Computed values

Task: estimate the r2SCAN result for Ti4MoNi3 (P4/mmm).
Answer: volume 14 A^3/atom

Task: estimate the r2SCAN result for Na2In3Bi3 (P3m1).
Answer: volume 33 A^3/atom

Q: What does r2SCAN+rVV10 give for AgZnBSe3 (I-42d)?
A: The volume is 20 A^3/atom.

Q: What does r2SCAN give for Ca2CuFeO3S (P4/nmm, no. 129)?
A: The volume is 14 A^3/atom.

Task: estimate the r2SCAN result for Co3SnSi (Pnma).
Answer: volume 13 A^3/atom

Q: What does r2SCAN+rVV10 give for Mg3WP4 (P-3, no. 147)?
A: The volume is 19 A^3/atom.

Task: estimate the r2SCAN+rVV10 result for AlSn3Sb3 (P3m1).
Answer: volume 29 A^3/atom

Q: What does r2SCAN+rVV10 give for SnIrO4 (P2/m)?
A: The volume is 11 A^3/atom.

Q: What does PBEsol give for K5Sr3Nb4Mo4O24 (C2, no. 5)?
A: The volume is 12 A^3/atom.

Task: estimate the r2SCAN result for RbInGeCl6 (P21, no. 4).
Answer: volume 33 A^3/atom

Q: What does r2SCAN give for Cd3InCr8AsSe3S12 (Pm, no. 6)?
A: The volume is 20 A^3/atom.

Task: estimate the r2SCAN+rVV10 result for GaSi2Sb (Pm, no. 6).
Answer: volume 24 A^3/atom